{"compound": "O site occupied by F in a stack of amorphous HfO2 between two TiN(001) contacts", "system": "8.5 Å from the electrode's outer plane at interface 1, in the amorphous HfO2, at a site bonded to 3 Hf, 8.6×10¹³ per cm²", "method": "HSE06", "remark": "one site in one model", "defect charge state q at the Fermi level of the electrode [e]": 1, "ΔN_Bader of the electrode due to the defect (positive for electrons gained)": 0.43, "nearest-neighbour distance of the F atom (F–Hf) [Å]": 2.17, "atoms-in-molecules (AIM) net charge on the fluorine atom [e]": -0.83}
{"compound": "rutile stannic oxide", "system": "complex of a N atom occupying an O lattice site and a H interstitial defect (N_O–H_i), in its lowest form at each charge", "method": "HSE06", "remark": "not checked against measurements", "formation energy change ΔE_form of the defect in charge state 0 for a -1.5% hydrostatic change in cell volume [meV]": 71, "formation energy change ΔE_form of the defect in charge state 0 for a +1.5% hydrostatic change in cell volume [meV]": -68, "formation enthalpy change of the defect in charge state 0 with -2% equibiaxial strain in the (001) plane [meV]": 143, "formation enthalpy change of the defect in charge state 0 with +2% equibiaxial strain in the (001) plane [meV]": -122, "strain-induced shift in formation energy for the lowest-energy defect orientation, uniaxial stress along [100], -1% strain, q = 0 [meV]": -11, "strain-induced shift in formation energy for the lowest-energy defect orientation, uniaxial stress along [100], +1% strain, q = 0 [meV]": -38}
{"compound": "ZnCl* dissociation to Zn* and Cl* on the Ru(0001) surface", "method": "harmonic transition-state theory on optB88-vdW//rev-vdW-DF2", "remark": "the same calculation in rev-vdW-DF2 missed its lab check on barriers", "log10 kf(200 °C) in s⁻¹": 11.8, "log10 kf(300 °C) in s⁻¹": 11.8, "log10 kf(400 °C) in s⁻¹": 11.8, "300 °C reverse rate constant per site at unit coverages, log10(k/s⁻¹)": 7.9}
{"compound": "dissociation of adsorbed CH3NH2 into adsorbed CH3 and NH2 on the Si-terminated TaSi2(10-12) surface", "method": "RPBE//rev-vdW-DF2", "energy barrier for the surface reaction from the adsorbed initial state [eV]": 1.68, "ETS relative to the gas-phase reactant [eV]": 1.26}
{"compound": "gas-phase reaction CH3Cl → CH2Cl + H", "method": "ωB97M-V//PBE0-D3(BJ)", "bond dissociation energy at 298 K (as an enthalpy) [kJ mol⁻¹]": 414.4, "ΔG_rxn at 298 K and 1 bar [kJ mol⁻¹]": 377, "ΔG_rxn at 500 K and 1 bar [kJ mol⁻¹]": 350, "ΔG_rxn at 700 K and 1 bar [kJ mol⁻¹]": 321}
{"compound": "pristine RuAl (110) facet", "system": "surface Ru atom (bonded to 6 Al and 4 Ru, and to 2 C of the adsorbate; 0.2 Å above the adsorbate-free surface's top heavy atom) beside intact adsorbed C2H4, coverage 1.00 per nm²", "method": "RPBE ΔSCF on r2SCAN+rVV10 geometries", "remark": "its lab check passed, but had no case like this; its calibration, in a metal, may not carry over", "Fermi-referenced Ru 3d5/2 XPS binding energy calibrated to a single measured peak [eV]": 279.05}
{"compound": "Hf-doped rocksalt AlN with Hf on 18.8% of cation sites and charge-compensating cation vacancies on 6.25%", "system": "stress-free, one quasi-random Al36Hf9N48 cell", "method": "HSE06 on r2SCAN+rVV10 geometries", "remark": "the same calculation in r2SCAN+rVV10 missed its lab check", "ΔE vs. wurtzite (B4) [meV per formula unit]": 154.6}
{"compound": "amorphous Al2O3 with 7.2 OH/nm²", "system": "full inhibitor layer of methanethiol (bound by MeSH + OH* → CH3S* + H2O), 1.11 nm² cell, 4.5 molecules per nm²", "method": "HSE06-D3(BJ)//r2SCAN+rVV10", "remark": "r2SCAN+rVV10 missed its lab check on layers' densities and losses; one patch of a glass that a learned potential made; the full layer is unfavourable at 200 °C and 100 Pa; the slab has a lower form", "mean per-molecule reaction energy (ΔE) [eV]": 0.09, "ΔE for re-adding the most weakly bound molecule to the layer [eV]": 0.00}